{"compound": "Pd2AgGe", "space_group": "P4/mmm", "system": "at the lattice parameters of Pd2AgSn", "method": "DFT-r2SCAN", "remark": "doubtful: it relaxed to a cell whose proportions differ from the given one's by over 8%", "density of states within about 0.2 eV of the Fermi level [states/eV per atom]": 0.600, "mean Fermi velocity [10⁵ m/s]": 4.324}
{"compound": "rutile MoO2", "system": "biaxial ε∥ = -1.5%, (110) plane", "method": "DFT-PBEsol", "density of states within about 0.2 eV of the Fermi level [states/eV per atom]": 0.820, "spin polarisation near the Fermi level [%]": 17.91, "largest spin moment on one atom [μB]": 0.870}
{"compound": "Ca2Ti2As2OCl2", "space_group": "I4/mmm", "system": "biaxial ε∥ = -1.5%, (001) plane", "method": "DFT-PBEsol", "density of states within about 0.2 eV of the Fermi level [states/eV per atom]": 0.449, "largest spin moment on one atom [μB]": 0.000, "energy relative to the unstrained cell [meV/atom]": 5.947, "mean in-plane stress, positive in tension [GPa]": -3.475}
{"compound": "TaNi3AlGa", "space_group": "P4mm", "method": "DFT-PBEsol", "density of states within about 0.2 eV of the Fermi level [states/eV per atom]": 0.691}
{"compound": "Ru4AgGa5", "space_group": "P4/mmm", "method": "r2SCAN+SOC", "density of states within about 0.2 eV of the Fermi level [states/eV per atom]": 0.552}
{"compound": "AuAl8", "space_group": "I4/mmm", "method": "rSCAN", "density of states within about 0.2 eV of the Fermi level [states/eV per atom]": 0.307}
{"compound": "FeCo2Ni", "space_group": "I-4m2", "system": "+1.6% biaxial strain in the (001) plane", "method": "TM", "density of states within about 0.2 eV of the Fermi level [states/eV per atom]": 0.728, "mean Fermi velocity [10⁵ m/s]": 3.656, "spin polarisation near the Fermi level [%]": -57.56, "largest spin moment on one atom [μB]": 2.650}
{"compound": "ScRhGe", "space_group": "P-62m", "system": "uniaxial strain ∥ [11-20]: +1.6%, transverse dimensions constant", "method": "vdW-DF2", "density of states within about 0.2 eV of the Fermi level [states/eV per atom]": 0.435}
{"compound": "ZrRuMnAl", "space_group": "F-43m", "method": "DFT (LDA)", "density of states within about 0.2 eV of the Fermi level [states/eV per atom]": 1.090, "mean Fermi velocity [10⁵ m/s]": 1.879, "spin polarisation near the Fermi level [%]": -82.92, "largest spin moment on one atom [μB]": 1.701}
{"compound": "Zn6Si2NF", "space_group": "Fm-3m", "method": "DFT-HSE06", "density of states within about 0.2 eV of the Fermi level [states/eV per atom]": 0.190}
{"compound": "Ba2Au3Al4As", "space_group": "P-4m2", "method": "vdW-DF-cx", "density of states within about 0.2 eV of the Fermi level [states/eV per atom]": 0.562}
{"compound": "PdNi2Sn", "space_group": "P4/mmm", "method": "LDA (VWN)", "density of states within about 0.2 eV of the Fermi level [states/eV per atom]": 0.583, "mean Fermi velocity [10⁵ m/s]": 1.692}